Simulation summary

Formula  Symmetry  System  Functional  Remark  Result
three-Ga-backed N dangling-bond trap near SiO2 on polar-face GaN  -  0.8 Å into the GaN from interface 2, the N face, (000-1), of GaN against SiO2, total charge 0, reaction: N-H → bare N + H on a nearby anion  HSE06 + transition-state theory with a kT/h prefactor  one path at one site in one model; not checked against measurements  log10(k_f/s⁻¹) with zero-point energy correction at 125 °C -3.0; log10(k_f/s⁻¹) with zero-point energy correction at 400 °C 3.7
O vacancy with added 2 H near the interface of orthorhombic Hf0.5Zr0.5O2(100) on amorphous SiO2  -  0.3 Å from interface 1, on the orthorhombic Hf0.5Zr0.5O2 side  HISS  one site in one model; a metastable level in HSE06; includes a wider rearrangement of the stack; the same calculation in HSE06 missed its lab check  CTL (+2/+1) relative to the o-Hf0.5Zr0.5O2 VBM 5.36 eV; CTL (+1/0) relative to the o-Hf0.5Zr0.5O2 VBM 3.63 eV
H-terminated Si(001)-(2×1)  -  reaction SiH3CH3(g) + H* → SiH2CH3* + H2(g) (exchange with a surface group; the two bonds swap partners) at a surface Ge atom next to Ge, 2.36 nm² supercell  transition-state theory on HSE06-D3(BJ)//r2SCAN+rVV10  not checked against measurements  common logarithm of the reaction rate in s⁻¹ per open site under 1 Torr of reactant gas at 400 °C -9.9; common logarithm of the reaction rate in s⁻¹ per open site under 1 Torr of reactant gas at 600 °C -6.8; common logarithm of the reaction rate in s⁻¹ per open site under 1 Torr of reactant gas at 800 °C -4.8; common logarithm of the reaction rate in s⁻¹ per open site under 1 Torr of reactant gas at 1000 °C -3.4; log10 of the rate constant (s⁻¹) for reaction from the adsorbed state at 400 °C -2.2; log10 of the rate constant (s⁻¹) for reaction from the adsorbed state at 600 °C 1.3
amorphous In-Ga-Zn oxide (In:Ga:Zn = 1:3:2)  -  Ga atom (bonded to 4 O; 2.67 Å from the defect) at an O vacancy holding two H (charge 0; as two H on metals; the missing O was bonded to 2 Ga and 1 Zn; nearest metals Ga at 1.9 Å, Ga at 2.0 Å, Zn at 2.2 Å, Ga at 3.1 Å and Ga at 3.2 Å)  r2SCAN  not checked against measurements; a learned potential made the glass; with the core hole its sign may differ  Ga 1s binding energy shift in the initial-state approximation, relative to the Ga mean in the pristine film -0.14 eV; initial-state Ga 1s core-level binding energy shift relative to the same atom in the defect-free structure -0.08 eV
Rh self-adatom on Rh(111) with 25 at.% Zn in the outermost layer  -  -  transition-state theory on RPBE with PBEsol's prefactor  not checked against measurements; the added element's arrangement is assumed  hopping rate per path in the easiest direction at 25 °C 760000 s⁻¹; hopping rate per path in the easiest direction at 100 °C 1.5e+07 s⁻¹; hopping rate per path in the easiest direction at 250 °C 4.5e+08 s⁻¹; hopping rate per path in the easiest direction at 400 °C 2.9e+09 s⁻¹
O-precovered Ru(0001) (0.25 ML, hcp sites, 2×2)  -  surface Ru atom (bonded to 9 Ru, and to C of the adsorbate; 1.2 Å below the adsorbate-free surface's top heavy atom; one of 2 alike) beside reacted InMe3 (split into CH3In (on Ru) and 2 × CH3 (on Ru)), adsorbate coverage of 0.99 per nm²  RPBE ΔSCF on r2SCAN+rVV10 geometries  its lab check passed, but had no case like this; other products may be lower  E_B(Ru 3d5/2) (E_F = 0, calibrated to one experimental line) 279.66 eV; Ru 3d5/2 relative binding energy (substrate line set to zero) -0.34 eV
ordered In0.125Al0.875N  Cm  Au_Al, ordered alloy, 4-fold N-coordinated 4b site, mean host bond length 1.90 Å, μ(Au) = -0.94 eV and μ(Al) = -3.06 eV with respect to the elements  r2SCAN with HSE06 band edges  a lower state may be missing; not checked against measurements  E_f(q = +1, E_F = E_VBM) 4.95 eV; E_f(q = 0, E_F = E_VBM) 6.06 eV
amorphous AlOF  -  reaction Al* + 3 F* + 3 SiH4(g) → Al vacancy + AlH3(g) + 3 SiH3F(g) at a top Al atom (originally bonded to 4 F and 2 O), in a rebuilt form of the surface, 1.39 nm² cell  RPBE//r2SCAN+rVV10  r2SCAN+rVV10 missed its lab check on which materials etch; one site of one small amorphous model  ΔE_overall per atom removed 4.92 eV
Al(C2H5)3/θ-CuAl2(001) (Al termination, Cl precoverage 8.2 nm⁻²)  -  surface cell area 1.46 nm²  rev-vdW-DF2  this method missed its lab check on clean surfaces; the surface itself rearranges; it binds differently on the clean surface  adsorption energy difference from the bare surface (positive if weaker) 0.57 eV
tetragonal (P4mm) BaTiO3(001) sandwiched between short-circuited Pt(001) electrodes  -  17 cation planes thick, ending in BaO, at -3% biaxial strain, fcc Pt strained to fit the film, single domain  TASK on r2SCAN+rVV10 geometries  the same calculation in HSE06 missed its lab check; an interface reacted  electron barrier Φ_e at the interface with negative bound polarization charge 0.67 eV; electron injection barrier at the electrode to which the polarization points 0.96 eV; depth of the valence-band maximum below the electrode Fermi level (P away from the interface) 2.05 eV; depth of the valence-band maximum below the electrode Fermi level (P toward the interface) 1.76 eV
Al  Fm-3m  complex formed by two interstitial oxygen atoms, pair at 2.34 Å in a cell of 108 lattice sites, bridged by 2 host atoms, 4 Al in the first shell of each O  r2SCAN  -  excess relaxation volume of the pair over the two separated defects combined 0.8 Å3; largest displacement among the host lattice atoms 0.19 Å; Bader charge on O -1.83 e; minimum O-Al distance 1.83 Å
transition state in the aqueous cleavage of the Zr-O bond of Zr(OH)3-OZr(OH)3 (a cluster model of ZrO2) by acid hydrolysis with H3O⁺  -  3 further explicit waters, etchant at 1 mol/L, hydrolysis; at this point: Zr-O breaks  B3LYP-D4/C-PCM  -  internuclear distance of the scissile Zr–O bond to the leaving group 3.281 Å; abs(ν_imag) 92 cm^-1